Computed values

LAK with a full core hole on r2SCAN geometries predicts that an O atom (of a hydroxyl; neighbours Ga at 1.85 Å (which has 4 O), Ga at 1.88 Å (4 O); H at 1.028 Å; 1.03 Å from the defect) at interstitial H (charge +1; as a hydroxyl; nearest metals Ga at 2.4 Å, Ga at 2.5 Å, Ga at 2.5 Å, Zn at 2.6 Å and Zn at 2.7 Å) in amorphous ternary oxide containing gallium and zinc in a mole ratio of 1 to 1 (1 eV broadening, energy scale calibrated to ZnO's measured peak) (remark: not checked against measurements; a learned potential made the glass) has a peak cross-section of the O K-edge absorption (1st of 2 peaks) of 1.07 Mb and a peak cross-section of the O K-edge absorption (2nd of 2 peaks) of 1.56 Mb.
LAK with a full core hole on r2SCAN geometries gives an O atom (neighbours Ga at 1.83 Å (which has 4 O), Ga at 1.89 Å (4 O), Zn at 2.18 Å (5 O), In at 2.50 Å (6 O); 3.86 Å from the defect) at an O vacancy (charge +2; the missing O was bonded to 3 Ga; nearest metals Ga at 1.9 Å, Ga at 2.1 Å, Ga at 2.4 Å, Ga at 3.3 Å and Ga at 3.3 Å) in amorphous In-Ga-Zn oxide (In:Ga:Zn = 1:3:2) (1 eV broadening, energy scale calibrated to ZnO's measured peak) (remark: not checked against measurements; a learned potential made the glass; includes a lasting rearrangement of the glass) a peak cross-section of the O K-edge absorption (1st of 3 peaks) of 1.12 Mb, a peak cross-section of the O K-edge absorption (2nd of 3 peaks) of 0.89 Mb and a peak cross-section of the O K-edge absorption (3rd of 3 peaks) of 0.67 Mb.
r2SCAN with a full core hole predicts that an O atom (neighbours Ga at 1.81 Å (which has 4 O), Ga at 1.82 Å (4 O), In at 2.13 Å (6 O)) in amorphous ternary oxide containing indium and gallium in a mole ratio of 1 to 5 (defect-free, quenched sample 4, 1 eV broadening, energy scale calibrated to ZnO's measured peak) (remark: not checked against measurements; a learned potential made the glass) has a peak cross-section of the O K-edge absorption (1st of 3 peaks) of 0.99 Mb, a peak cross-section of the O K-edge absorption (2nd of 3 peaks) of 1.01 Mb and a peak cross-section of the O K-edge absorption (3rd of 3 peaks) of 0.36 Mb.
r2SCAN with half a core hole gives an O atom (neighbours Zn at 1.94 Å (which has 4 O), Zn at 1.96 Å (4 O), In at 2.10 Å (5 O), Zn at 2.15 Å (4 O)) in amorphous ternary oxide containing indium and zinc in a mole ratio of 1 to 3 (defect-free, quenched sample 6, 1 eV broadening, energy scale calibrated to ZnO's measured peak) (remark: not checked against measurements; a learned potential made the glass) a peak cross-section of the O K-edge absorption (1st of 3 peaks) of 1.18 Mb, a peak cross-section of the O K-edge absorption (2nd of 3 peaks) of 1.13 Mb and a peak cross-section of the O K-edge absorption (3rd of 3 peaks) of 0.61 Mb.
LAK with a full core hole on r2SCAN geometries predicts that an O atom (of a hydroxyl; neighbours In at 2.22 Å (which has 6 O), In at 2.26 Å (6 O), Zn at 2.29 Å (5 O); H at 0.973 Å; 0.97 Å from the defect) at interstitial H (charge +1; as a hydroxyl; nearest metals Zn at 2.3 Å, Zn at 2.5 Å, In at 2.7 Å, In at 2.7 Å and In at 2.7 Å) in amorphous ternary oxide containing indium and zinc in a mole ratio of 1 to 2 (1 eV broadening, energy scale calibrated to ZnO's measured peak) (remark: not checked against measurements; a learned potential made the glass) has a peak cross-section of the O K-edge absorption (1st of 2 peaks) of 1.42 Mb and a peak cross-section of the O K-edge absorption (2nd of 2 peaks) of 0.79 Mb.
r2SCAN with a full core hole predicts that an O atom (neighbours Zn at 1.92 Å (which has 4 O), Zn at 2.01 Å (4 O), Zn at 2.07 Å (4 O), Zn at 2.12 Å (5 O)) in amorphous ternary oxide containing indium and zinc in a mole ratio of 1 to 5 (defect-free, quenched sample 6, 1 eV broadening, energy scale calibrated to ZnO's measured peak) (remark: not checked against measurements; a learned potential made the glass) has a peak cross-section of the O K-edge absorption (1st of 3 peaks) of 1.26 Mb, a peak cross-section of the O K-edge absorption (2nd of 3 peaks) of 0.62 Mb and a peak cross-section of the O K-edge absorption (3rd of 3 peaks) of 0.47 Mb.
r2SCAN with a full core hole gives an O atom (of a hydroxyl; neighbours Zn at 2.04 Å (which has 6 O), Zn at 2.06 Å (4 O), In at 2.24 Å (6 O); H at 0.975 Å; 0.98 Å from the defect) at interstitial H (charge +1; as a hydroxyl; nearest metals Zn at 2.4 Å, Zn at 2.5 Å, Ga at 2.6 Å, In at 2.8 Å and Zn at 2.8 Å) in amorphous InGaZnO4 quenched at 270 K/ps (1 eV broadening, energy scale calibrated to ZnO's measured peak) (remark: not checked against measurements; a learned potential made the glass; includes a lasting rearrangement of the glass) a peak cross-section of the O K-edge absorption (the only peak) of 1.55 Mb.
r2SCAN with a full core hole gives an O atom (neighbours Ga at 1.83 Å (which has 4 O), Ga at 1.89 Å (4 O), Ga at 1.92 Å (4 O); 2.22 Å from the defect) at an O vacancy (charge +2; the missing O was bonded to 3 Ga; nearest metals Ga at 2.0 Å, Ga at 2.1 Å, Ga at 2.2 Å, Ga at 2.9 Å and Ga at 3.5 Å) in amorphous 1:4:1 indium-gallium-zinc oxide (1 eV broadening, energy scale calibrated to ZnO's measured peak) (remark: not checked against measurements; a learned potential made the glass; includes a lasting rearrangement of the glass) a peak cross-section of the O K-edge absorption (1st of 3 peaks) of 1.41 Mb, a peak cross-section of the O K-edge absorption (2nd of 3 peaks) of 0.85 Mb and a peak cross-section of the O K-edge absorption (3rd of 3 peaks) of 0.49 Mb.
r2SCAN with half a core hole gives an O atom (neighbours Ga at 1.82 Å (which has 4 O), In at 2.13 Å (5 O), Zn at 2.21 Å (5 O), In at 2.45 Å (6 O)) in amorphous In-Ga-Zn oxide (In:Ga:Zn = 2:1:1) (defect-free, quenched sample 5, 1 eV broadening, energy scale calibrated to ZnO's measured peak) (remark: not checked against measurements; a learned potential made the glass) a peak cross-section of the O K-edge absorption (1st of 3 peaks) of 0.82 Mb, a peak cross-section of the O K-edge absorption (2nd of 3 peaks) of 0.93 Mb and a peak cross-section of the O K-edge absorption (3rd of 3 peaks) of 1.01 Mb.
LAK with a full core hole on r2SCAN geometries gives an O atom (neighbours Ga at 1.83 Å (which has 4 O), Zn at 1.86 Å (4 O), In at 2.17 Å (6 O); 2.95 Å from the defect) at an O vacancy (charge 0; the missing O was bonded to 2 In and 1 Zn; nearest metals In at 1.6 Å, In at 2.3 Å, Ga at 2.8 Å, Zn at 2.9 Å and Ga at 3.4 Å) in amorphous 3:2:1 indium-gallium-zinc oxide (1 eV broadening, energy scale calibrated to ZnO's measured peak) (remark: not checked against measurements; a learned potential made the glass) a peak cross-section of the O K-edge absorption (1st of 4 peaks) of 1.07 Mb, a peak cross-section of the O K-edge absorption (2nd of 4 peaks) of 0.84 Mb, a peak cross-section of the O K-edge absorption (3rd of 4 peaks) of 0.41 Mb and a peak cross-section of the O K-edge absorption (4th of 4 peaks) of 0.36 Mb.
r2SCAN with half a core hole predicts that an O atom (neighbours Ga at 1.88 Å (which has 4 O), Ga at 1.96 Å (5 O), Ga at 2.03 Å (5 O), In at 2.33 Å (6 O)) in amorphous ternary oxide containing indium and gallium in a mole ratio of 1 to 2 (defect-free, quenched sample 3, 1 eV broadening, energy scale calibrated to ZnO's measured peak) (remark: not checked against measurements; a learned potential made the glass) has a peak cross-section of the O K-edge absorption (1st of 3 peaks) of 1.68 Mb, a peak cross-section of the O K-edge absorption (2nd of 3 peaks) of 0.99 Mb and a peak cross-section of the O K-edge absorption (3rd of 3 peaks) of 0.54 Mb.
r2SCAN with half a core hole predicts that an O atom (of a hydroxyl; neighbours Zn at 2.01 Å (which has 4 O), Zn at 2.05 Å (4 O), Zn at 2.16 Å (4 O); H at 1.002 Å; 1.0 Å from the defect) at interstitial H (charge +1; as a hydroxyl; nearest metals Zn at 2.3 Å, Zn at 2.3 Å, Zn at 2.4 Å, Zn at 2.6 Å and Zn at 2.9 Å) in amorphous ternary oxide containing gallium and zinc in a mole ratio of 1 to 5 (1 eV broadening, energy scale calibrated to ZnO's measured peak) (remark: not checked against measurements; a learned potential made the glass) has a peak cross-section of the O K-edge absorption (1st of 3 peaks) of 0.90 Mb, a peak cross-section of the O K-edge absorption (2nd of 3 peaks) of 1.49 Mb and a peak cross-section of the O K-edge absorption (3rd of 3 peaks) of 0.47 Mb.